Computed values

According to DFT (r2SCAN), CaMn2GeN4 (P21/c) has a calculated direct band gap of 0.86 eV.
According to r2SCAN+U, Mg₂HfV₂O₆ (Pnma, no. 62) has a heat of formation of -2.9 eV/atom.